First-principles data

[HSE03] InAlB2N4 (P3m1): computed band gap = 1.82 eV